Calculated properties

With DFT (PBEsol), we obtain for a neutral sulfur-on-selenium antisite (site 4 of 5) in Be<sub>2</sub>Zn<sub>4</sub>SSe<sub>5</sub> in P3m1, No. 156 (48-atom host supercell, chemical potentials taken from the elemental phases) a formation energy E<sub>f</sub> of -0.46 eV.

Calculations on the Mg<sub>4</sub>PtPdGe<sub>2</sub>(11-20) surface in P-6m2, No. 187 (film 10.9 angstroms in thickness) with r2SCAN meta-GGA yield a surface energy of 0.93 J/m^2.